Computed values

Compound, Symmetry, Case, Functional, Result
Co3Ni2Zn, P4/mmm, "double counting: fixed, kelvin: 600", PBEsol+DMFT at 600 K with a fixed double counting, magnetic-ion share of the DMFT DOS at the gap edge where that share is smaller (0 if gapless or if a wide band sets the gap) 0.0 %
magnesiochromite (MgCr2O4), -, -, PBEsol+DMFT at 600 K, magnetic-ion share of the DMFT DOS at the gap edge where that share is smaller (0 if gapless or if a wide band sets the gap) 82 %; average long-lived magnetic moment of the Cr atoms from DMFT 2.9 μ_B
MnTcO3, R3c, "double counting: following, kelvin: 600", PBEsol+DMFT at 600 K, magnetic-ion share of the DMFT DOS at the gap edge where that share is smaller (0 if gapless or if a wide band sets the gap) 65 %
FeCoIr2, Pmma, "double counting: fixed, kelvin: 600", PBEsol+DMFT at 600 K with a fixed double counting, magnetic-ion share of the DMFT DOS at the gap edge where that share is smaller (0 if gapless or if a wide band sets the gap) 0.0 %
CoWO4·H2O, C2/m, "double counting: following, kelvin: 600", PBEsol+DMFT at 600 K, magnetic-ion share of the DMFT DOS at the gap edge where that share is smaller (0 if gapless or if a wide band sets the gap) 0.0 %
Mn5O6, C2/m, "double counting: following, kelvin: 600", PBEsol+DMFT at 600 K, magnetic-ion share of the DMFT DOS at the gap edge where that share is smaller (0 if gapless or if a wide band sets the gap) 36 %; average long-lived magnetic moment of the Mn atoms from DMFT 4.4 μ_B
MgMnB2O5, P-1, "double counting: following, kelvin: 600", PBEsol+DMFT at 600 K, magnetic-ion share of the DMFT DOS at the gap edge where that share is smaller (0 if gapless or if a wide band sets the gap) 0.0 %; average long-lived magnetic moment of the Mn atoms from DMFT 4.9 μ_B
LuCo5, P6/mmm, "double counting: fixed, kelvin: 600", PBEsol+DMFT at 600 K with a fixed double counting, magnetic-ion share of the DMFT DOS at the gap edge where that share is smaller (0 if gapless or if a wide band sets the gap) 0.0 %; average long-lived magnetic moment of the Co atoms from DMFT 0.7 μ_B
NiTiS3, C2/m, "double counting: fixed, kelvin: 600", PBEsol+DMFT at 600 K with a fixed double counting, magnetic-ion share of the DMFT DOS at the gap edge where that share is smaller (0 if gapless or if a wide band sets the gap) 0.0 %
Heusler Ni2TiSn, -, "double counting: fixed, kelvin: 600", PBEsol+DMFT at 600 K with a fixed double counting, magnetic-ion share of the DMFT DOS at the gap edge where that share is smaller (0 if gapless or if a wide band sets the gap) 0.0 %
Pt2Mo-type VNi2, -, "double counting: fixed, kelvin: 600", PBEsol+DMFT at 600 K with a fixed double counting, magnetic-ion share of the DMFT DOS at the gap edge where that share is smaller (0 if gapless or if a wide band sets the gap) 0.0 %
CoSe, P-3m1, "double counting: fixed, kelvin: 600", PBEsol+DMFT at 600 K with a fixed double counting, magnetic-ion share of the DMFT DOS at the gap edge where that share is smaller (0 if gapless or if a wide band sets the gap) 0.0 %